DFT results

r2SCAN predicts that ordered Cs2.5K0.5OF in #1 has a calculated E_gap of 1.63 eV.
r2SCAN gives LaPuOF5 in P-6m2 (remark: the magnetic order is undecided) a largest atom-resolved magnetic moment of 3.67 μB, a spontaneous magnetization of 0.46 T and a ferromagnetic stabilization energy relative to the lowest competing magnetic order of 0.0 meV per magnetic atom.
r2SCAN predicts that CuNiO2 in P3121 has a largest atom-resolved magnetic moment of 1.50 μB and a spontaneous magnetization of 0.31 T.
r2SCAN gives RbCaBi in P4/nmm a formation energy per atom of -0.89 eV atom⁻¹.